DFT results

We ran DFT-r2SCAN on neutral V<sub>Nb</sub> in orthorhombic niobium cobalt arsenide NbCoAs (space group Pnma, #62) (pure-element reservoirs, 24-atom supercell) and found that its formation energy is 0.74 eV.